DFT results

Formula	Symmetry	Method	off-diagonal fraction κ<sub>OD</sub>/κ<sub>L</sub> at 300 K from phonon Boltzmann transport at the HSE06 level [%]	max-to-min anisotropy ratio of the phonon thermal conductivity at 300 K from HSE06 BTE calculations	κ<sub>L</sub> along the lowest-κ<sub>L</sub> direction (HSE06, 300 K) [W/(m·K)]	Average phonon linewidth-to-frequency ratio at 300 K from the Boltzmann transport equation with HSE06 [%]	Direction-averaged lattice thermal conductivity κ<sub>lat</sub> at 300 K from the HSE06 phonon BTE [W/(m·K)]
CaN<sub>6</sub>	Fddd	Boltzmann equation in the hybrid HSE06	28.29	1.76	1.42	6.24	2.11
HgLu<sub>2</sub>O<sub>4</sub>	C2/m	Boltzmann equation in the hybrid HSE06	11.00	1.41	2.80	3.10	3.35